Calculated properties

S-doped GaP (F-43m, 3.9×10²⁰ cm⁻³, 1.56% of P sites substituted), periodic dopants in the neutral charge state, lattice vectors of the r2SCAN-relaxed undoped host, spin-orbit effects omitted | TASK on r2SCAN geometries (remark: not checked against measurements; the sampled k-points may miss some valleys) | Fermi level referenced to the CBM in the charged, jellium-compensated undoped cell with as many conduction electrons 0.147 eV